Relaxed structures from a DFT study of Ga on Hf's site near the interface of amorphous HfO2 on amorphous In3GaZn2O8

They can include metastable forms and reference structures, such as a clean host or a free molecule. Learned potentials proposed many of the starting structures, and made any amorphous part.

A periodic cell (Ga11Hf39In30O160Zn20, charge -1), relaxed in r2SCAN:
260
Lattice="11 0 0 0 11 0 0 0 26.6804" pbc="T T T"
O 5.271 3.354 0.025
In 1.744 9.297 0.22
O 4.351 5.861 0.338
O 5.12 10.931 0.448
Ga 0.834 4.08 0.712
O 3.471 8.303 0.739
In 9.632 1.842 0.94
O 10.486 5.387 0.888
Zn 5.023 1.743 1.036
O 0.438 7.778 1.081
O 7.033 5.359 1.403
Zn 6.918 7.424 1.44
O 7.399 9.68 1.485
O 8.877 7.367 1.601
In 9.603 9.414 1.768
O 0.581 2.623 1.907
O 1.94 5.06 1.942
O 0.687 10.203 1.898
In 1.869 0.948 1.968
Zn 5.759 4.068 2.04
In 4.84 9.521 1.969
In 3.645 6.547 2.129
Zn 7.211 0.427 2.304
In 8.872 5.254 2.342
O 3.557 2.141 2.409
Ga 0.723 6.452 2.369
O 9.234 0.418 2.463
O 6.401 2.245 2.469
O 9.131 3.194 2.768
O 5.386 7.632 2.773
O 3.111 10.417 2.95
Zn 3.042 3.812 3.254
O 2.084 7.331 3.307
O 4.636 4.996 3.35
O 10.513 5.909 3.645
O 5.758 10.705 3.557
In 1.513 9.248 3.689
Zn 4.231 0.877 3.829
Zn 7.659 2.477 3.927
O 10.247 9.1 3.886
In 10.991 3.396 3.971
O 0.672 1.285 4.264
O 7.915 5.619 4.255
In 9.924 0.142 4.498
In 5.792 6.511 4.607
In 9.241 7.376 4.648
O 1.869 3.949 4.754
O 7.978 0.688 4.915
O 7.278 8.071 4.877
In 6.627 9.918 5.311
O 3.485 1.341 5.494
O 9.808 3.662 5.649
O 3.843 6.884 5.644
O 7.055 3.091 5.682
O 1.847 9.291 5.749
Ga 8.099 4.64 5.861
In 1.526 1.14 6.22
In 2.607 5.25 6.198
O 4.739 9.692 6.338
O 6.31 5.494 6.356
O 10.643 0.025 6.509
O 9.906 7.905 6.545
Ga 3.355 8.441 6.495
Ga 4.25 0.398 6.893
In 7.629 1.412 6.928
Zn 5.496 3.579 6.862
Zn 0.313 9.157 6.958
O 7.463 10.338 7.195
O 5.566 1.554 7.405
O 3.818 4.218 7.491
O 8.805 5.29 7.471
O 1.016 5.509 7.464
In 10.578 3.96 7.668
O 2.726 0.288 7.897
O 0.846 2.235 7.919
Ga 9.143 7.034 7.932
O 9.068 2.302 8.078
Zn 6.358 6.05 8.162
O 2.842 8.07 8.238
In 10.305 0.557 8.556
O 7.535 7.542 8.743
O 6.33 4.062 8.8
O 0.493 9.74 8.845
Zn 1.476 6.706 8.955
In 7.025 9.664 9.086
Zn 2.135 1.907 9.341
O 10.414 6.998 9.278
Zn 5.417 1.292 9.41
In 4.309 4.442 9.543
In 2.64 9.77 9.502
O 4.972 10.359 9.59
O 7.282 1.174 9.716
In 8.013 3.329 9.748
O 9.052 10.006 9.728
O 10.046 4.212 9.797
O 5.272 6.413 9.818
O 3.985 2.422 9.879
O 2.648 5.624 10.224
Ga 10.513 8.775 10.242
O 10.429 1.178 10.515
O 2.316 0.424 10.731
O 1.348 8.003 10.687
Ga 9.801 5.88 10.77
In 7.011 7.043 10.992
In 3.759 7.169 11.108
O 1.653 2.933 11.181
O 8.004 5.234 11.163
O 6.655 9.077 11.166
In 8.531 0.535 11.258
O 9.167 7.634 11.326
In 10.606 3.006 11.595
O 3.553 9.133 11.591
Ga 5.156 10.108 11.565
Zn 0.767 0.361 11.839
O 8.494 2.668 11.77
In 3.563 1.897 11.923
O 4.063 4.053 12.087
In 2.034 4.762 12.098
O 10.808 9.667 12.061
O 5.437 0.871 12.234
O 10.872 5.217 12.168
O 5.402 6.744 12.539
In 1.357 8.331 12.77
Zn 8.053 4.191 12.904
In 9.14 8.768 13.097
O 8.085 10.676 13.059
O 10.82 1.475 13.153
O 2.592 6.567 13.165
Ga 4.986 5.083 13.264
O 2.617 0.974 13.563
O 5.223 9.834 13.675
O 6.404 4.088 13.809
O 1.228 3.896 13.943
O 10.725 7.483 13.861
Zn 5.877 8.023 13.991
O 7.732 7.676 14.073
Hf 6.366 0.409 14.229
Zn 3.393 10.351 14.334
O 9.214 4.561 14.408
Hf 10.983 5.566 14.369
O 2.26 8.756 14.644
Zn 9.787 0.685 14.688
Hf 1.188 2.002 14.691
O 4.316 5.285 14.998
O 5.213 1.923 15.102
Hf 3.136 6.984 15.341
O 8.08 0.449 15.411
O 0.489 10.911 15.381
Zn 8.299 6.707 15.582
O 10.444 2.401 15.668
O 4.904 7.957 15.679
Hf 5.819 3.898 15.787
O 1.497 5.878 15.813
O 2.469 2.36 16.22
O 10.014 5.945 16.243
O 5.855 10.748 16.177
O 3.126 10.706 16.286
O 7.49 2.815 16.393
Hf 9.276 3.849 16.436
O 6.941 5.461 16.389
Hf 1.381 9.723 16.692
Hf 4.348 1.195 16.855
O 7.66 7.946 17.052
O 2.471 7.812 17.238
Hf 5.822 8.925 17.206
Hf 7.804 0.93 17.339
O 4.638 3.409 17.35
O 10.803 8.285 17.385
O 0.167 4.114 17.585
Hf 0.669 6.415 17.644
O 9.492 10.696 17.676
Hf 2.059 3.322 17.904
O 9.267 2.098 18.238
O 8.656 4.664 18.21
O 5.958 1.279 18.317
Hf 7.098 6.019 18.358
O 5.329 7.388 18.445
Hf 9.056 8.816 18.35
O 4.505 9.896 18.524
O 7.232 10.028 18.522
O 1.306 10.677 18.477
O 3.372 1.868 18.67
O 2.21 5.19 18.715
O 0.923 2.153 19.125
Hf 10.513 0.578 19.234
O 5.991 4.81 19.327
Hf 10.085 3.693 19.435
Hf 5.249 2.994 19.474
O 10.715 5.894 19.501
O 8.363 7.198 19.501
Hf 3.669 8.149 19.456
O 1.549 7.737 19.769
O 10.041 9.49 20.003
Hf 5.902 10.691 20.038
Hf 2.527 0.692 20.118
O 6.869 2.477 20.501
Hf 1.558 5.788 20.646
O 4.555 1.073 20.695
O 9.857 1.957 20.695
O 8.746 4.526 20.725
O 3.658 6.541 20.69
O 2.742 9.733 20.758
O 5.092 9.014 20.908
O 0.655 0.198 21.014
O 0.51 4.005 21.041
O 4.323 3.689 21.185
Hf 9.319 6.365 21.154
Hf 0.733 9.089 21.21
O 7.355 10.67 21.359
O 2.331 1.931 21.746
O 0.125 6.995 21.885
Hf 7.516 3.522 22
Hf 0.34 2.15 22.098
O 8.047 7.629 22.093
Hf 4.391 5.458 22.286
O 6.417 5.232 22.377
O 2.256 5.632 22.558
Hf 3.923 9.172 22.647
Hf 4.197 2.088 22.721
Hf 8.216 9.547 22.656
O 1.975 8.578 22.849
O 10.232 9.413 22.796
O 4.275 0.038 23.008
O 8.855 5.375 23.095
O 6.229 2.406 23.248
O 8.957 2.618 23.238
O 4.827 7.388 23.302
O 0.624 0.671 23.736
O 4.032 4.016 23.703
O 0.505 3.245 23.818
Hf 7.234 6.628 23.791
Hf 1.35 6.877 23.837
O 7.246 8.696 24.241
O 8.619 10.942 24.224
Hf 9.786 4.167 24.511
O 3.344 1.709 24.645
Hf 7.546 1.694 24.657
Hf 10.497 10.256 24.701
O 6.094 0.26 24.908
O 10.914 5.917 24.898
O 3.8 9.295 24.878
O 5.735 5.792 24.987
O 2.811 6.335 25.061
O 0.562 8.508 25.23
Ga 4.19 0.101 25.304
Hf 1.287 1.827 25.289
O 8.063 3.519 25.449
O 8.361 6.334 25.499
Hf 4.488 7.463 25.591
Hf 3.894 4.394 25.666
Hf 7.201 9.94 26.077
O 10.889 0.548 26.215
O 10.626 3.097 26.179
Zn 6.915 4.834 26.243
O 9.258 9.175 26.209
O 2.191 3.529 26.255
Hf 10.022 7.138 26.351
O 2.419 0.323 26.544
O 7.951 0.979 26.61
O 6.073 8.271 26.551

A periodic cell (Ga11Hf39In30O160Zn20, charge +1), relaxed in r2SCAN:
260
Lattice="11 0 0 0 11 0 0 0 26.6804" pbc="T T T"
O 3.976 0.246 0.174
O 2.497 0.392 0.154
O 4.382 5.83 0.338
In 1.725 9.304 0.302
Zn 5.978 1.461 0.551
Ga 0.819 4.088 0.697
O 3.492 8.324 0.708
O 10.42 5.401 0.864
In 9.689 1.794 0.994
O 6.424 10.472 1.088
O 0.363 7.8 1.151
O 6.974 5.206 1.427
Zn 6.786 7.204 1.404
O 8.734 7.442 1.663
O 0.527 2.652 1.911
O 1.897 5.077 1.938
In 9.854 9.281 1.859
Zn 5.551 3.857 1.996
In 4.767 9.573 1.996
O 0.801 10.218 2.022
In 3.653 6.526 2.111
In 1.885 1.052 2.282
In 8.826 5.234 2.345
O 9.181 0.195 2.408
Ga 0.73 6.459 2.422
O 6.32 2.099 2.518
O 3.52 2.291 2.558
Zn 7.258 0.265 2.711
O 5.375 7.645 2.747
O 9.101 3.148 2.759
O 3.18 10.462 3.055
O 4.627 5.005 3.341
O 2.119 7.341 3.287
Zn 2.994 3.887 3.413
O 10.495 5.869 3.638
O 5.755 10.584 3.741
Zn 4.451 1.067 3.762
In 1.654 9.242 3.844
Zn 7.626 2.532 3.909
In 10.934 3.453 3.997
O 10.35 9.044 3.973
O 0.654 1.315 4.246
O 7.911 5.597 4.251
In 9.962 0.091 4.55
In 5.774 6.48 4.602
In 9.238 7.34 4.701
O 8.018 0.67 4.867
O 1.793 3.935 4.885
O 7.272 8.03 4.881
O 3.514 1.305 5.44
In 6.621 9.828 5.479
O 7.028 3.068 5.66
O 9.764 3.67 5.673
O 3.86 6.849 5.728
Ga 8.057 4.633 5.876
O 1.905 9.131 5.888
In 1.565 1.33 6.223
In 2.599 5.244 6.31
O 6.284 5.45 6.344
O 10.744 0.065 6.518
O 4.766 9.645 6.512
O 9.881 7.961 6.565
Ga 3.424 8.367 6.671
Ga 4.237 0.395 6.872
In 7.645 1.425 6.909
Zn 5.475 3.541 6.889
Zn 0.319 9.173 7.002
O 7.57 10.357 7.234
O 5.583 1.516 7.395
O 3.796 4.152 7.543
O 8.772 5.348 7.456
O 0.971 5.573 7.49
In 10.534 4.008 7.7
O 2.706 0.366 7.866
O 0.846 2.327 7.931
Ga 9.108 7.094 7.951
O 9.067 2.301 8.084
Zn 6.431 6.017 8.149
O 2.971 8.049 8.465
In 10.325 0.569 8.572
O 7.503 7.594 8.734
O 6.352 4.015 8.782
O 0.528 9.738 8.883
Zn 1.382 6.688 9.035
In 7.04 9.718 9.135
O 10.364 7.021 9.293
Zn 5.424 1.299 9.416
Zn 2.101 2.03 9.39
In 2.646 9.927 9.476
In 4.353 4.418 9.595
O 4.933 10.379 9.603
O 7.286 1.128 9.736
In 8.015 3.313 9.777
O 10.021 4.238 9.808
O 5.333 6.362 9.759
O 9.087 10.02 9.751
O 3.995 2.414 9.9
O 2.675 5.628 10.203
Ga 10.514 8.778 10.291
O 10.45 1.222 10.516
O 2.29 0.505 10.746
In 3.756 7.34 10.685
Ga 9.772 5.905 10.799
O 1.274 7.895 10.753
In 6.985 7.058 11.039
O 1.653 3.002 11.181
O 7.977 5.25 11.168
O 6.591 9.079 11.156
In 8.574 0.555 11.283
O 9.137 7.657 11.349
In 10.616 3.046 11.632
O 3.478 9.148 11.573
Ga 5.106 10.122 11.585
O 8.498 2.682 11.786
Zn 0.761 0.37 11.868
In 3.557 1.93 11.953
O 4.056 4.072 12.074
In 2.045 4.836 12.089
O 10.816 9.676 12.083
O 5.419 0.885 12.238
O 10.863 5.243 12.176
O 5.243 6.805 12.456
In 1.358 8.324 12.805
Zn 8.091 4.231 12.917
O 8.053 10.66 13.042
In 9.121 8.774 13.129
O 10.793 1.484 13.16
Ga 4.985 5.139 13.213
O 2.272 6.474 13.432
O 2.593 0.971 13.566
O 5.177 9.838 13.653
O 6.411 4.151 13.762
O 1.215 3.883 13.93
O 10.68 7.543 13.934
Zn 5.81 8.013 13.943
O 7.665 7.636 14.01
Hf 6.354 0.397 14.202
O 9.259 4.62 14.404
Hf 0.07 5.626 14.387
Zn 3.371 10.354 14.351
Zn 9.776 0.702 14.702
Hf 1.177 2.023 14.685
O 2.245 8.759 14.712
O 4.332 5.298 14.968
O 5.22 1.937 15.06
O 8.07 0.413 15.399
Hf 3.117 6.942 15.377
O 0.471 10.923 15.387
Zn 8.31 6.702 15.521
O 10.431 2.41 15.681
Hf 5.836 3.903 15.727
O 4.884 7.959 15.659
O 1.529 5.809 15.946
O 5.824 10.746 16.149
O 2.475 2.393 16.206
O 7.504 2.806 16.349
O 10.033 5.969 16.264
O 3.102 10.738 16.3
Hf 9.272 3.881 16.405
O 6.98 5.439 16.364
Hf 1.367 9.723 16.654
Hf 4.342 1.226 16.809
O 7.654 7.938 17.023
Hf 5.815 8.919 17.167
Hf 7.799 0.929 17.311
O 4.686 3.416 17.322
O 2.508 7.808 17.318
O 10.81 8.291 17.39
O 0.13 4.102 17.612
Hf 0.646 6.424 17.688
O 9.488 10.674 17.661
Hf 2.013 3.323 17.892
O 8.632 4.633 18.216
O 5.942 1.272 18.285
O 9.245 2.063 18.252
Hf 7.082 6.004 18.329
Hf 9.039 8.799 18.323
O 5.309 7.358 18.399
O 4.496 9.87 18.518
O 7.226 10.023 18.497
O 1.297 10.651 18.48
O 3.361 1.894 18.651
O 2.203 5.157 18.763
O 0.902 2.123 19.12
Hf 10.492 0.547 19.218
Hf 3.618 8.11 19.336
Hf 5.232 2.992 19.406
Hf 10.053 3.659 19.418
O 5.989 4.808 19.352
O 10.694 5.861 19.526
O 8.353 7.172 19.475
O 1.495 7.694 19.753
Hf 2.513 0.65 20.048
O 10.003 9.451 20.025
Hf 5.913 10.687 20.002
O 6.839 2.434 20.462
O 4.533 1.048 20.671
O 9.827 1.918 20.69
O 8.745 4.504 20.743
Hf 1.54 5.755 20.657
O 3.634 6.577 20.708
O 2.752 9.684 20.725
O 5.146 9.007 20.876
O 0.653 0.163 20.999
O 0.493 3.971 21.047
Hf 9.32 6.352 21.122
O 4.302 3.667 21.156
Hf 0.734 9.058 21.184
O 7.385 10.687 21.332
O 2.321 1.876 21.711
Hf 7.497 3.471 21.934
O 0.122 6.973 21.904
Hf 0.321 2.117 22.046
O 8.031 7.621 22.062
Hf 4.385 5.431 22.243
O 6.415 5.175 22.372
Hf 3.97 9.083 22.536
Hf 4.169 2.089 22.618
O 2.263 5.594 22.575
Hf 8.246 9.53 22.582
O 1.998 8.55 22.831
O 10.255 9.392 22.828
O 4.413 10.982 22.986
O 8.871 5.409 23.098
O 6.239 2.32 23.221
O 8.99 2.592 23.191
O 4.871 7.331 23.256
O 0.534 0.692 23.721
O 4.058 3.964 23.693
Hf 7.212 6.602 23.734
O 0.527 3.249 23.786
Hf 1.377 6.871 23.822
O 7.175 8.726 24.158
O 8.589 10.884 24.264
O 3.205 1.616 24.514
Hf 9.815 4.186 24.453
Hf 7.617 1.747 24.583
Hf 10.52 10.255 24.699
O 3.842 9.236 24.79
Ga 4.245 0.066 24.913
O 10.925 5.925 24.909
O 5.742 5.767 24.984
O 2.85 6.341 25.053
O 6.082 0.373 25.204
Hf 1.27 1.908 25.221
O 8.055 3.593 25.311
O 0.558 8.518 25.288
O 8.335 6.428 25.487
Hf 4.514 7.447 25.565
Hf 3.954 4.353 25.661
Hf 7.29 9.845 25.95
O 0.094 0.487 26.248
O 10.613 3.09 26.154
O 2.199 3.561 26.227
Zn 6.901 4.79 26.244
Hf 9.999 7.097 26.34
O 9.25 9.229 26.34
O 6.178 8.225 26.529
O 8.027 1.163 26.561
O 5.343 3.249 26.652

A periodic cell (Ga11Hf39In30O160Zn20, charge +1), relaxed in r2SCAN:
260
Lattice="11 0 0 0 11 0 0 0 26.6804" pbc="T T T"
O 3.472 10.913 0.088
In 1.786 9.326 0.174
O 4.405 5.805 0.304
O 2.878 1.232 0.381
Ga 0.85 4.059 0.694
O 3.536 8.306 0.69
O 10.457 5.355 0.824
In 9.521 1.976 1.091
Zn 4.579 2.223 1.121
O 0.414 7.817 1.105
O 6.592 10.076 1.15
O 7.039 5.312 1.389
Zn 6.847 7.344 1.383
O 8.792 7.484 1.658
In 9.86 9.36 1.775
O 1.95 5.084 1.916
O 0.504 2.726 2.003
In 4.773 9.572 2.031
O 0.841 10.247 1.952
In 3.694 6.544 2.059
Zn 7.158 0.464 2.308
In 8.885 5.329 2.329
O 9.161 0.274 2.432
In 1.801 1.082 2.367
O 6.318 2.269 2.443
Zn 5.948 4.142 2.42
Ga 0.777 6.48 2.377
O 3.523 2.294 2.741
O 5.398 7.658 2.747
O 9.027 3.224 2.793
O 3.177 10.49 3.082
O 2.159 7.353 3.263
Zn 3.017 3.999 3.44
O 4.651 5.091 3.436
O 10.531 5.921 3.61
O 5.794 10.752 3.639
In 1.605 9.24 3.769
O 10.337 9.092 3.91
Zn 4.331 0.946 3.979
Zn 7.606 2.459 3.98
In 10.948 3.517 4.032
O 7.91 5.662 4.242
O 0.643 1.325 4.283
In 9.91 0.118 4.528
In 5.761 6.633 4.665
In 9.228 7.406 4.656
O 8.004 0.749 4.95
O 1.792 4.075 4.86
O 7.281 8.147 4.852
In 6.635 9.969 5.395
O 3.457 1.369 5.586
O 6.999 3.134 5.692
O 9.747 3.699 5.666
O 3.827 6.955 5.684
O 1.855 9.306 5.815
Ga 8.049 4.69 5.877
In 1.509 1.15 6.284
In 2.593 5.341 6.314
O 6.3 5.557 6.36
O 4.749 9.732 6.408
O 10.646 0.038 6.516
O 9.883 7.929 6.546
Ga 3.368 8.49 6.59
Zn 5.465 3.607 6.906
Ga 4.231 0.425 6.993
In 7.611 1.472 6.984
Zn 0.297 9.161 6.998
O 7.509 10.391 7.231
O 5.556 1.589 7.438
O 3.812 4.275 7.543
O 8.781 5.321 7.482
O 0.967 5.571 7.515
In 10.556 3.996 7.696
O 2.687 0.288 7.948
O 0.83 2.273 7.939
Ga 9.12 7.064 7.946
O 9.077 2.344 8.091
Zn 6.338 6.075 8.185
O 2.841 8.083 8.307
In 10.278 0.573 8.575
O 7.511 7.58 8.741
O 6.322 4.089 8.805
O 0.464 9.758 8.866
Zn 1.438 6.737 9.026
In 7.009 9.688 9.107
O 10.379 7.037 9.296
Zn 2.1 1.94 9.384
Zn 5.422 1.331 9.47
In 4.307 4.459 9.605
In 2.597 9.788 9.556
O 4.968 10.395 9.586
O 7.291 1.221 9.704
In 8.008 3.377 9.766
O 10.041 4.249 9.814
O 5.265 6.428 9.833
O 9.032 10.036 9.75
O 3.967 2.438 9.89
O 2.635 5.654 10.253
Ga 10.479 8.802 10.274
O 10.429 1.204 10.524
O 1.307 8.026 10.718
O 2.298 0.454 10.761
Ga 9.79 5.913 10.793
In 7.002 7.067 11.006
In 3.757 7.197 11.113
O 1.645 2.964 11.198
O 7.994 5.26 11.166
O 6.624 9.089 11.172
In 8.524 0.577 11.262
O 9.148 7.663 11.351
In 10.6 3.034 11.602
O 3.529 9.156 11.591
Ga 5.134 10.13 11.562
O 8.491 2.697 11.774
Zn 0.751 0.38 11.865
In 3.55 1.916 11.942
O 4.056 4.076 12.077
In 2.023 4.79 12.12
O 10.791 9.691 12.094
O 5.428 0.892 12.218
O 10.863 5.248 12.187
O 5.388 6.755 12.538
In 1.329 8.341 12.8
Zn 8.05 4.218 12.903
O 8.054 10.694 13.038
In 9.124 8.798 13.122
O 10.8 1.503 13.158
O 2.584 6.59 13.195
Ga 4.987 5.093 13.259
O 2.597 0.984 13.573
O 5.194 9.85 13.659
O 6.395 4.075 13.783
O 10.702 7.502 13.896
O 1.216 3.917 13.957
Zn 5.867 8.047 13.964
O 7.715 7.689 14.07
Hf 6.362 0.404 14.211
Zn 3.373 10.356 14.332
O 9.192 4.596 14.413
Hf 10.973 5.584 14.387
Zn 9.77 0.704 14.677
Hf 1.173 2.021 14.69
O 2.234 8.757 14.686
O 4.319 5.272 14.997
O 5.198 1.912 15.074
Hf 3.144 6.966 15.339
O 8.083 0.379 15.402
O 0.475 10.928 15.375
Zn 8.294 6.681 15.547
O 4.901 7.956 15.647
O 10.416 2.407 15.664
Hf 5.823 3.866 15.755
O 1.492 5.894 15.831
O 2.464 2.37 16.215
O 5.844 10.734 16.156
O 10.005 5.932 16.27
O 3.102 10.71 16.285
O 7.487 2.763 16.363
Hf 9.244 3.847 16.424
O 6.979 5.403 16.37
Hf 1.357 9.715 16.647
Hf 4.346 1.18 16.828
O 7.661 7.901 17.039
Hf 5.834 8.902 17.168
Hf 7.807 0.883 17.316
O 4.674 3.376 17.336
O 2.528 7.798 17.285
O 10.817 8.262 17.371
O 0.145 4.076 17.589
Hf 0.66 6.393 17.654
O 9.504 10.643 17.665
Hf 2.025 3.284 17.908
O 8.627 4.6 18.226
O 5.959 1.239 18.299
O 9.248 2.033 18.256
Hf 7.083 5.986 18.337
Hf 9.056 8.765 18.325
O 5.318 7.338 18.379
O 4.505 9.856 18.488
O 7.239 9.991 18.484
O 1.293 10.627 18.471
O 3.364 1.842 18.649
O 2.209 5.152 18.704
O 0.9 2.095 19.128
Hf 10.49 0.518 19.236
O 5.982 4.791 19.346
Hf 3.616 8.091 19.301
Hf 5.258 2.963 19.413
Hf 10.063 3.63 19.417
O 10.691 5.837 19.493
O 8.362 7.14 19.481
O 1.494 7.669 19.715
O 10.005 9.428 20.02
Hf 5.917 10.654 19.993
Hf 2.515 0.617 20.053
O 6.83 2.414 20.513
Hf 1.551 5.734 20.622
O 3.647 6.553 20.649
O 4.538 1.009 20.665
O 9.833 1.9 20.715
O 8.749 4.445 20.746
O 2.762 9.649 20.693
O 5.151 8.967 20.84
O 0.662 0.126 20.997
O 0.512 3.965 21.015
O 4.275 3.626 21.102
Hf 9.33 6.288 21.114
Hf 0.748 9.022 21.161
O 7.4 10.642 21.29
O 2.329 1.833 21.718
O 0.131 6.923 21.882
Hf 7.524 3.427 22.002
Hf 0.344 2.114 22.052
O 8.081 7.556 22.068
Hf 4.408 5.401 22.169
O 6.428 5.132 22.35
O 2.294 5.575 22.516
Hf 3.982 9.027 22.511
Hf 4.215 2.046 22.586
Hf 8.257 9.495 22.553
O 2.006 8.509 22.794
O 10.283 9.344 22.79
O 4.442 10.922 22.965
O 8.859 5.287 23.123
O 4.89 7.287 23.219
O 6.229 2.295 23.28
O 8.921 2.559 23.317
O 4.031 3.932 23.599
O 0.372 0.762 23.693
Hf 7.234 6.566 23.745
O 0.524 3.251 23.793
Hf 1.357 6.815 23.785
O 7.204 8.685 24.109
O 8.575 10.848 24.207
O 3.226 1.55 24.453
Hf 9.801 4.108 24.516
Hf 10.524 10.183 24.628
Hf 7.563 1.694 24.729
O 3.834 9.174 24.755
O 5.748 5.696 24.936
O 10.963 5.812 24.9
Ga 4.257 10.998 24.889
O 2.863 6.31 25
Hf 1.354 1.839 25.196
O 0.524 8.357 25.175
O 6.058 0.27 25.254
Hf 3.898 4.411 25.529
O 8.394 6.41 25.451
Hf 4.545 7.416 25.537
O 8.127 3.486 25.572
Hf 7.324 9.811 25.932
O 0.744 0.032 26.039
O 10.687 2.853 26.205
O 2.183 3.597 26.175
Zn 6.783 4.679 26.266
Hf 10.068 7.079 26.277
O 9.334 9.209 26.283
O 5.278 3.209 26.386
O 6.234 8.104 26.388
O 8.254 0.893 26.536
